rev-vdW-DF2 on r²SCAN+rVV10 geometries run on OSG network (SiCOH) of composition Si30C10O55H30 with a third as many CH3 groups as silicon atoms, one CH4 molecule, at one cell's bottleneck, centred 1.16 Å from the nearest atom of the undisturbed glass, closest contact H to H 2.15 Å (remark: not checked against measurements; the glass is a bond-switching model) finished: permeation energy barrier ΔE_perm (top of the easiest pathway through the glass, with the free gas as zero) = 0.64 eV, diffusion activation energy E_D (maximum along the most favourable pathway through the glass, measured from the most stable site) = 0.95 eV
optB88-vdW//rev-vdW-DF2 run on surface reaction CNC(CH3)NC* + O* ⟶ CNC(CH2)NC* + OH* on the Rh(111) slab (remark: not checked against measurements) finished: surface reaction energy ΔE, each adsorbate in its own cell = 1.04 eV
r²SCAN+rVV10 run on perovskite SrTiO3 with 2 Hf for Ti in 8 formula units, one quasi-random cell, stress-free, space group Cc (remark: not checked against measurements; functionals give different space groups) finished: calculated E_g = 2.62 eV
HISS run on gallium nitride (GaN), Si replacing N (Si(N)), net spin 1 μB at charge +2 and 2 μB at charge +1, in a metastable form at charge +1 (remark: it has rearranged away from the named sites; one charge is never the lowest (negative U); the same atoms are lower as another defect; such values missed their lab check) finished: vertical emission energy for radiative electron capture at charge state +2 = 0.23 eV, E_abs for electron photoemission to the conduction band from q = +1 (vertical) = 2.00 eV, E_em^vert (h⁺ capture, initial q = +1) = 2.06 eV, vertical photoionization energy for hole emission from charge state +2 = 3.83 eV
transition-state theory on optB88-vdW//r²SCAN+rVV10 run on clean (100)-oriented TiN surface, reaction C4H12NSi* + H2 → C4H13NSi + H* at a full inhibitor layer of bis(dimethylamino)dimethylsilane (bound by SiMe2(NMe2)2 → SiC4H12N* + C2H6N*; 1.1 per nm²), 1.78 nm² cell, gas at 10 Pa (remark: r2SCAN+rVV10 missed its lab check on layers' densities and losses; its electronic state is in doubt; other bonds change too) finished: Arrhenius activation energy of the reaction from the adsorbed state at 250 °C = 2.27 eV, log10 of the surface reaction rate constant relative to the adsorbed state, k in s⁻¹, T = 250 °C = -8.7, log10 k_r (reverse reaction, k_r in s⁻¹) at 250 °C = -1.3, k_B T² d ln k_des/dT for the gaseous product at 250 °C = 1.12 eV, decadic logarithm of the rate constant for release of the gaseous product from the surface in s⁻¹ at 250 °C = 8.1, log10 of the reaction probability at 250 °C = -24.6
transition-state theory on HSE06-D3(BJ)//r²SCAN+rVV10 run on amorphous Si3N4 with F and NH surface densities of 4.3 and 4.3 nm⁻², respectively, MoF6 adsorbed, 1.16 nm² cell, gas at 10 Pa (remark: not checked against measurements; one patch of a glass that a learned potential made; the slab has a lower form) finished: log10(equilibrium coverage) of the molecularly adsorbed species at 250 °C, as a fraction of sites and with reactions neglected = -10.7
ωB97M-V//PBE0-D3(BJ) run on gas-phase reaction Mg(OiPr)2 → Mg(OiPr) + OiPr (remark: not checked against measurements) finished: BDE at 298 K = 400.3 kJ/mol, Gibbs free energy of reaction at 298 K and 1 bar = 351 kJ/mol, Gibbs free energy of reaction at 500 K and 1 bar = 314 kJ/mol, Gibbs free energy of reaction at 700 K and 1 bar = 278 kJ/mol
a mean-field microkinetic model on RPBE//rev-vdW-DF2 (worse than guessing on published processes) run on thermal ALD of TiAl on Al-terminated γ-TiAl(110) using TiI4 followed by Al(C2H5)3, doses: 10 Pa for 2 s then 100 Pa for 10 s, with 5 s purges (remark: this model missed its lab check; saturation is unsure, as dense layers rebuild the surface; no growth of TiAl, with solid TiC favoured; that may be false, as this functional puts deposition too far uphill; the co-reactant alone keeps depositing its own metal; not yet steady) finished: net Al GPC at 400 °C = 0.043 atoms/nm², net Ti GPC at 400 °C = 0.014 atoms/nm²
DFT-LDA run on Pca21-phase HfO2 with silicon on 3.12% of its cation sites and charge-uncompensated vacancies on 3.12% of its O sites, stress-free, one quasi-random Hf31SiO62 cell, single domain, axis 1 the long one and 3 along the polarization as counted from fluorite (remark: not checked against measurements) finished: stiffness matrix element C44 = 94 GPa, stiffness matrix element C55 = 94 GPa, stiffness matrix element C66 = 134 GPa
detailed balance with unit sticking on r²SCAN+rVV10//rev-vdW-DF2 run on SiI(CH3)3_ads on copper (111) (remark: the same calculation in rev-vdW-DF2 missed its lab check on binding energies) finished: log10(k_d/s⁻¹) for desorption at 200 °C = 7.7, log10(k_d/s⁻¹) for desorption at 300 °C = 9.1, log10(k_d/s⁻¹) for desorption at 400 °C = 10.0
TASK on r²SCAN geometries run on 4H-SiC (P63mc) with Te on 6.25% of the C sites (3.0×10²¹ cm⁻³), periodic array of neutral dopants, site beside 4 Si (hexagonal), at the undoped r2SCAN lattice, site symmetry 3m, no spin-orbit coupling (remark: not checked against measurements; another form is close in energy, and other methods may prefer it; the conduction band edge is ill-defined) finished: shift with doping of the lowest-lying state of the split conduction band minimum (CBM) = -0.483 eV, spectral weight of the lowest CBM-derived level = 15 %, change in energy on doping of the second-lowest level arising from the conduction band edge splitting = -0.032 eV, spectral weight carried by the second-lowest level arising from the conduction-band-edge splitting = 41 %, ΔE on doping (3rd-lowest sublevel of the split CB edge) = 0.352 eV, spectral weight of the third-lowest level into which the conduction band edge splits = 22 %
ωB97M-V//r²SCAN+rVV10 run on hydroxylated m-ZrO2(-111) with 4.5 × 10¹⁴ bridging OH/cm², reaction O-H* + Hf(NMe2)4 → O-Hf(NMe2)3* + HNMe2 (Hf(NMe2)4 = tetrakis(dimethylamido)hafnium), 1.33 nm² cell (remark: not checked against measurements; the gaseous product is hardly bound there) finished: ΔE_rxn (separated reactants → adsorbed products) = -3.48 eV
ωB97M-V//PBE0-D3(BJ) run on the gas-phase reaction GeEt4 + H2O → GeEt3(OH) + C2H6 (remark: not checked against measurements; the barrier from the reactants' complex may be much higher) finished: H_TS − ΣH(separated reactants) at 298 K, one step = 207.6 kJ/mol, one-step Gibbs free energy barrier at 298 K and 1 bar relative to the separated reactants = 252 kJ/mol, one-step Gibbs free energy barrier at 500 K and 1 bar relative to the separated reactants = 281 kJ/mol, one-step Gibbs free energy barrier at 700 K and 1 bar relative to the separated reactants = 309 kJ/mol
r²SCAN on r²SCAN+rVV10 geometries run on bare m-HfO2(-111) surface, C atom (bonded to H, 2 C and Ru, and to Hf of the surface) of intact adsorbed Ru(EtCp)2, coverage 0.76 per nm² finished: initial-state Bader charge of C (no core hole) = -0.22 e, final-state partial charge on C from Bader analysis, including the charge of the core hole = -1.26 e, number of electrons gained by the adsorbate on core-hole formation from Bader analysis, which overestimates the charge transfer = 0.11
r²SCAN run on 4H-silicon carbide, B-vacancy pair (B(C)–V(C)), 4H polytype, charge -1, on the C site with 4 Si at 1.89 Å, atom: C with 4 Si at 1.85 to 1.89 Å, 3.1 Å from the defect finished: ground-state partial charge on carbon from Bader analysis = -2.75 e, defect-induced change in the Bader charge on carbon = -0.02 e
HSE06-D3(BJ)//r²SCAN+rVV10 run on a-Al2O3 (7.2 OH/nm²), reaction O-H* + GaMe3 → O-GaMe2* + CH4 (GaMe3 = trimethylgallium) at a full inhibitor layer of aniline (bound by aniline + OH* → C6H6N* + H2O; 4.5 per nm²), less one molecule per cell,, 1.11 nm² cell (remark: not checked against measurements; a higher saddle may lie on the way; one patch of a glass that a learned potential made; the slab has a lower form) finished: transition-state level, with the zero of energy at the separated reactants = 0.41 eV, reaction barrier from the adsorbed state = 1.31 eV, shift of the transition-state energy by the inhibitor, inhibited less uninhibited surface, each at its best site = 1.20 eV
r²SCAN run on amorphous InGaZnO4 (cooled at 270 K/ps), In atom (bonded to 7 O; 2.78 Å from the defect) at interstitial H (charge +1; as a hydroxyl; nearest metals In at 2.6 Å, In at 2.7 Å, In at 2.8 Å, Ga at 2.8 Å and Zn at 2.9 Å) (remark: such values missed their lab check, which had only other elements; a learned potential made the glass; includes a lasting rearrangement of the glass) finished: ¹¹⁵In quadrupole coupling C_Q (eQV_zz/h) = -122 MHz, quadrupolar asymmetry parameter η_Q = 0.18
B3LYP-D4/C-PCM run on first intermediate in the aqueous cleavage of the Al-O bond of Al(OH)2(H2O)-OSi(OH)3 (a cluster model of a silicate of Al) by HF, 3 further explicit waters, etchant at 1 mol/L, a path on which the metal first binds the new group; at this point: with the bond whole and a new group other than water on the metal finished: Al–O distance to the leaving group = 1.730 angstrom, Al–F bond distance (new bond) = 1.700 angstrom, ∠(new bond, bond to LG) = 111 deg
rev-vdW-DF2 run on Zn grown pseudomorphically on Mg(0001) (remark: the same calculation in r2SCAN+rVV10 missed its lab check on wetting) finished: differential formation energy per atom of monolayer 1, unstrained bulk metal reference (wetting if negative) = 0.25 eV, per-atom energy of added monolayer 2 with the unstrained bulk metal as zero = 0.12 eV, per-atom energy of added monolayer 3 with the unstrained bulk metal as zero = 0.11 eV, formation energy of the first monolayer per unit area, from the bulk metal and the bare substrate = 0.46 J/m^2, E_b per atom at 1 ML vs. free atoms (positive = bound) = 0.85 eV, energy per film atom to move the first monolayer from on top of the substrate to just below its top layer = -0.25 eV
CCSD(T)//ωB97X-D3(BJ) run on unimolecular decomposition of CH2ClCH2Cl(g) to CH2ClCHCl(g) and H(g), parent molecule: 1,2-dichloroethane (remark: not checked against measurements) finished: BDE at 0 K = 4.14 eV
r²SCAN run on V_O near the a-Al2O3/bixbyite-In2O3(001) interface, 0.0 Å into the bixbyite In2O3 from interface 1 (remark: one site in one model; a metastable level in HSE06; the same calculation in HSE06 missed its lab check) finished: +1/0 transition level above the VBM of bixbyite In2O3 = 1.20 eV
HSE run on wurtzite AlN with 12.5% Mg and 12.5% Si on the cation sublattice, stress-free, one quasi-random Al36Mg6Si6N48 cell (remark: the same calculation in r2SCAN+rVV10 missed its lab check) finished: electromechanical coupling coefficient k_t² = 7.1 %
transition-state theory on ωB97M-V//r²SCAN+rVV10 run on α-cristobalite SiO2(101) with 4.9 single silanols per nm², reaction Si-O-H* + HfCl4 → Si-O-HfCl3* + HCl (next cycle's ligand exchange; following O-H* + SiCl4 → O-SiCl3* + HCl and then O-SiCl3* + H2O → O-SiCl2(OH)* + HCl and then O-SiCl2(OH)* + H2O → O-SiCl(OH)2* + HCl and then O-SiCl(OH)2* + H2O → O-Si(OH)3* + HCl; the grafted Si is bonded to one O of the surface), 1.63 nm² cell (remark: r2SCAN+rVV10 missed its lab check on barriers) finished: log10 of the rate coefficient in s⁻¹ for crossing the barrier out of the adsorbed state at 100 °C = 0.9, log10 of the rate coefficient in s⁻¹ for crossing the barrier out of the adsorbed state at 200 °C = 3.5, log10 of the rate coefficient in s⁻¹ for crossing the barrier out of the adsorbed state at 300 °C = 5.1, log10 of the rate coefficient in s⁻¹ for crossing the barrier out of the adsorbed state at 400 °C = 6.3
r²SCAN-D4//ωB97X-D3(BJ) run on gas-phase dissociative ionization e⁻ + Si(allyl)Me3 → Si(allyl)Me2⁺ + CH3 + 2 e⁻ (remark: not checked against measurements) finished: 0 K thermochemical limit for the reaction = 9.50 eV